## CuAl [P4/mmm, #123]
PBE+D3(BJ) results
density of states within about 0.4 eV of the Fermi energy: 0.299 states/eV per atom
unscreened plasma energy averaged over polarisation directions: 7.976 eV
in-plane Drude plasma frequency: 7.405 eV
Drude ħω_p (c-axis component): 9.011 eV
mean ρ0 × λ over crystal directions: 8.316 10⁻¹⁶ Ω m²
ρλ perpendicular to the c-axis: 9.564 10⁻¹⁶ Ω m²